{"formula": "Janus PtSSe", "sg": "P3m1", "case": "neutral S interstitial, 27-atom cell", "xc": "PBE+D3(BJ)", "near-Fermi-level density of states (DOS, window half-width ≈ 0.4 eV) [states/eV per atom]": 0.282}
{"formula": "Ga4PAs2Sb", "sg": "R3m", "xc": "PBE+D4", "near-Fermi-level density of states (DOS, window half-width ≈ 0.4 eV) [states/eV per atom]": 0.038}
{"formula": "FeNiB", "sg": "#46", "case": "neutral missing boron atom, 24-atom supercell", "xc": "DFT-PBEsol", "near-Fermi-level density of states (DOS, window half-width ≈ 0.4 eV) [states/eV per atom]": 0.832, "spin polarization near the Fermi level [%]": -41.11, "total spin magnetic moment of the cell [μB]": 18.47, "maximum local spin moment [μB]": 2.133}
{"formula": "SrPd2As2", "sg": "I4/mmm", "xc": "DFT-PBEsol", "near-Fermi-level density of states (DOS, window half-width ≈ 0.4 eV) [states/eV per atom]": 0.454}
{"formula": "B27 titanium monosilicide", "xc": "DFT (r2SCAN)", "near-Fermi-level density of states (DOS, window half-width ≈ 0.4 eV) [states/eV per atom]": 0.373}
{"formula": "Ta₂W₂CN₃", "sg": "#42", "xc": "DFT-PBE", "near-Fermi-level density of states (DOS, window half-width ≈ 0.4 eV) [states/eV per atom]": 0.240, "ΔE_mix vs. Pmm2 TaWN₂ and Pmm2 TaWC₂ [meV/atom]": -145.9}
{"formula": "Zr₃WTiC₅", "sg": "#160", "case": "hafnium substitutional on zirconium (site 3 of 3), 11.1% Hf-doped", "xc": "r2SCAN+SOC", "remark": "doubtful: the cells may differ in a second way, such as a distortion that only some of them made, so their differences needn't come from the stated change", "near-Fermi-level density of states (DOS, window half-width ≈ 0.4 eV) [states/eV per atom]": 0.204}
{"formula": "Ta₂NbIr", "sg": "#225", "case": "neutral missing tantalum atom, 32-atom supercell", "xc": "DFT-PBEsol", "near-Fermi-level density of states (DOS, window half-width ≈ 0.4 eV) [states/eV per atom]": 0.649}
{"formula": "NbW₂Mo", "sg": "#10", "case": "hafnium substitutional on niobium, 12.5% Hf-doped, at a (001) biaxial strain of +1% (ordered structure's axes)", "xc": "WC", "near-Fermi-level density of states (DOS, window half-width ≈ 0.4 eV) [states/eV per atom]": 0.467}
{"formula": "MoNbSe₄", "sg": "#187", "case": "chromium substitutional on molybdenum, 1/4 substitution", "xc": "rev-vdW-DF2", "remark": "doubtful", "near-Fermi-level density of states (DOS, window half-width ≈ 0.4 eV) [states/eV per atom]": 0.412}
{"formula": "Cu4SiGeO8", "sg": "I-4m2", "xc": "vdW-DF-cx", "near-Fermi-level density of states (DOS, window half-width ≈ 0.4 eV) [states/eV per atom]": 0.561, "ΔE_mix vs. I41/amd Cu₂SiO₄ and I41/amd Cu₂GeO₄ [meV/atom]": -1.588}
{"formula": "Ba5Si3", "sg": "P4/ncc", "case": "neutral Si vacancy (next to 1 Si), 32-atom cell", "xc": "DFT-PBEsol", "near-Fermi-level density of states (DOS, window half-width ≈ 0.4 eV) [states/eV per atom]": 0.671}
{"formula": "Cs₃Y₃N₂", "sg": "#189", "xc": "DFT (LDA)", "near-Fermi-level density of states (DOS, window half-width ≈ 0.4 eV) [states/eV per atom]": 0.923}
{"formula": "LaAgPb5", "sg": "P4/mmm", "xc": "DFT-PBEsol", "near-Fermi-level density of states (DOS, window half-width ≈ 0.4 eV) [states/eV per atom]": 0.484}
{"formula": "FePtPdNi", "sg": "#47", "case": "cobalt substitutional on platinum, 25% Co-doped", "xc": "DFT-PBEsol", "near-Fermi-level density of states (DOS, window half-width ≈ 0.4 eV) [states/eV per atom]": 0.872, "spin polarization near the Fermi level [%]": -50.52, "total spin magnetic moment of the cell [μB]": 19.53, "maximum local spin moment [μB]": 3.059}
{"formula": "IrPt₂PdSi₄", "sg": "#6", "case": "indium substitutional on silicon (site 3 of 4), 1/16 substitution", "xc": "DFT-PBEsol", "near-Fermi-level density of states (DOS, window half-width ≈ 0.4 eV) [states/eV per atom]": 0.217}
{"formula": "Cu₃AsSe₄", "sg": "#121", "case": "germanium substitutional on arsenic, 1/4 substitution", "xc": "DFT-PBEsol", "near-Fermi-level density of states (DOS, window half-width ≈ 0.4 eV) [states/eV per atom]": 0.375}
{"formula": "HfNb3N4", "sg": "Imm2", "case": "neutral Nb vacancy (site 1 of 2), 32-atom cell", "xc": "DFT-PBEsol", "near-Fermi-level density of states (DOS, window half-width ≈ 0.4 eV) [states/eV per atom]": 0.279}
{"formula": "Ba2ZrTaO6", "sg": "Fm-3m", "case": "Hf substituting for Zr, 1 in 4", "xc": "DFT-PBEsol", "remark": "doubtful", "near-Fermi-level density of states (DOS, window half-width ≈ 0.4 eV) [states/eV per atom]": 0.179}
{"formula": "ZnCdNi₄O₈", "sg": "#216", "xc": "PBEsol+U", "near-Fermi-level density of states (DOS, window half-width ≈ 0.4 eV) [states/eV per atom]": 0.429, "spin polarization near the Fermi level [%]": 99.88, "maximum local spin moment [μB]": 1.336}
{"formula": "Ti₂SiGe", "sg": "#12", "case": "neutral missing titanium atom, 28-atom supercell", "xc": "DFT (LDA)", "near-Fermi-level density of states (DOS, window half-width ≈ 0.4 eV) [states/eV per atom]": 0.691}
{"formula": "TiZrN₂", "sg": "#123", "xc": "r2SCAN+rVV10", "near-Fermi-level density of states (DOS, window half-width ≈ 0.4 eV) [states/eV per atom]": 0.417}
{"formula": "WMoN₂", "sg": "#156", "case": "neutral missing molybdenum atom, 36-atom supercell", "xc": "WC", "near-Fermi-level density of states (DOS, window half-width ≈ 0.4 eV) [states/eV per atom]": 0.545}
{"formula": "Cu₄TiP₂As₂", "sg": "#123", "case": "neutral arsenic-on-titanium antisite, 36-atom supercell", "xc": "DFT-PBE", "near-Fermi-level density of states (DOS, window half-width ≈ 0.4 eV) [states/eV per atom]": 0.538}